First-principles data

formula; symmetry; system; functional; formation energy [eV]
In2AlP2As; Cm; neutral O interstitial, 36-atom cell, from the pure elements; PBEsol; -2.26